DFT results

formula & space group & system & theory & remark & result \\
\hline
(101) surface of α-cristobalite SiO2 with a single-silanol density of 4.9 nm⁻² & - & C atom (bonded to 3 H and C; one of 4 alike) of intact adsorbed Hf(OEt)4, areal coverage of 0.61 per square nanometer & HSE06 ΔSCF on r²SCAN+rVV10 geometries & not checked against measurements; at best metastable, as a reacted form is lower & core-level C 1s binding-energy shift (relative to C bonded to 3 H and C in gaseous Hf(OEt)4) -0.32 eV \\
interstitial H in non-crystalline InGaZnO4 & - & 2-Zn environment, 9-site mean & HSE06 & a learned potential made the glass; not checked against measurements; in r2SCAN it would probably ionise first at some sites & lowest Em for one H jump from metal to metal, charge -1 0.68 eV \\
polar orthorhombic (Pca21) Hf0.5Zr0.5O2 & - & clamped to the polar phase's (001) plane at +1% biaxial strain, in its own lowest orientation, one quasi-random Hf16Zr16O64 cell & HSE06 on r²SCAN+rVV10 geometries & not checked against measurements & shift of the highest occupied level from its position in the polar Pca2_1 film, using anion alignment -0.01 eV; ΔE_CBM vs polar Pca21 film (anion alignment) -0.03 eV \\
a Si dangling bond (backed by two Si and one O) near the interface of Al2O3 on Si(001) & - & 0.6 Å into the Si from interface 2, the lower (001) face of Si against Al2O3, total charge 0, reaction: Si• + H2O → Si-OH + H & LC-ωPBE & one path at one site in one model; the molecule starts bonded to another atom; a route with other bond changes is lower; the released atom ends up bonded, not free; an end point may not be fully relaxed; not checked against measurements & forward activation energy 1.83 eV \\
free pair of neutral helium and magnesium atoms & - & spin treatment: unrestricted, state: lowest found & scalar-relativistic PBE0 & unlike r2SCAN's & excess of α over β electrons at an interatomic distance of 0.45 Å 0.00 \\
NiSi & No. 62 & unsupported Ø 1.19 nm nanowire with [100] axial orientation, made, wire stoichiometry Ni24Si24, 48 atoms in the 1D unit cell & PBEsol on rescaled r²SCAN geometries & not checked against measurements & per-atom excess energy E_exc vs. bulk (0 K) 0.511 eV atom⁻¹; energy relative to bulk, normalised to the nominal surface area (T = 0 K) 2.06 J/m^2 \\
bixbyite In2O3 & Ia-3 & Fe on In's site, on the In site with 6 O neighbours at a mean 2.19 Å, net spin 4 μB at charge +1 and 5 μB at charge 0 & HSE06 & the host also self-traps holes; such barriers missed their lab check, and real ones can be far lower & classical thermal barrier for hole capture from the 1D configuration-coordinate model, starting charge state 0 0.00 eV; Eb (Marcus), hole capture, q = 0 0.01 eV \\
CHCCHCCCHCHO/Ru(10-11) & - & - & detailed balance with unit sticking on optB88-vdW//rev-vdW-DF2 & the same calculation in rev-vdW-DF2 missed its lab check on binding energies & log10(k_des/s⁻¹) at 200 °C -55.0; log10(k_des/s⁻¹) at 300 °C -41.6; log10(k_des/s⁻¹) at 400 °C -32.3 \\
β-Si3N4(0001) with 6.0 Si-H and 6.0 NH per nm² & - & reaction aniline → NHPh* + H* (by N-H scission, opening one of the surface's Si-N bonds), 1.50 nm² cell, gas at 10 Pa & transition-state theory on HSE06-D3(BJ)//r²SCAN+rVV10 & r2SCAN+rVV10 missed its lab check on sticking probabilities; with estimated vibrations & decadic logarithm of the rate coefficient in s⁻¹ for reaction out of the adsorbed state at 250 °C -7.1 \\
bond scission of adsorbed CH2OH that gives HCHO* and H* on tungsten (110) & - & - & RPBE//rev-vdW-DF2 & not checked against measurements & ΔrE for separately adsorbed species -1.17 eV \\
gas-phase dissociation Ru(EtCp)(CO) → Ru(CO) + EtCp & - & - & ωB97M-V//ωB97X-D3(BJ) & not checked against measurements & BDE(0 K) 3.59 eV \\
C & No. 227 & (111)[11-2] shear superimposed on a constant hydrostatic tensile stress of 2 GPa, other stress components relaxed, stress and strain relative to the hydrostatic state & r2SCAN & - & lowest phonon frequency at 28% shear strain (small-supercell wavevectors, translational modes excluded, negative if imaginary) 16.02 THz \\